Computed values

HISS predicts that NbVC$_{2}$ [P$\bar{6}$m2, No. 187] (on the lattice of TaNbC2) has a density of states within about 0.2 eV of the Fermi level of 0.494 states/eV per atom and a mean Fermi velocity of 5.128 10⁵ m/s.
rVV10 gives Nb$_{2}$HfS$_{6}$ [P$\bar{3}$1m, No. 162] a density of states within about 0.2 eV of the Fermi level of 0.589 states/eV per atom, a shear modulus (Hill average) of 29.06 GPa, a Young's modulus (Hill average) of 71.82 GPa, an elastic constant C11 of 144.9 GPa, an elastic constant C12 of 33.55 GPa and an elastic constant C13 of 13.14 GPa.